First-principles data

dizirconium silicide [P-62m, no. 189], (10-10)-oriented surface, 19.0 Å film
functional: AM05
work function φ: 3.0 eV

ordered W0.5Mo0.5GeSi [Amm2, no. 38], (010)-oriented surface, 6.9 Å film
functional: r²SCAN
work function φ: 4.3 eV

Hg5BeTe6 [Cm, no. 8], (010)-oriented surface, 20.2 Å film
functional: HSE
calculated band gap: 1.0 eV

CoSc2Mg2 [I4/mmm, no. 139], (101)-oriented surface, 12.3 Å film
functional: HSE
remark: doubtful
work function φ: 3.2 eV